crystal, symmetry, theory, remark, result, measured
α-Ta, -, revPBE, -, bulk modulus B 196 GPa, "bulk modulus = 200 GPa (298 K, isothermal)"
monoclinic Au₂GeS₃, "Cc, monoclinic", SevenNet-0 (machine-learned potential), doubtful: it relaxed to a cell whose proportions differ from the given one's by over 8%, atomic volume 25.1 Å^3/atom, -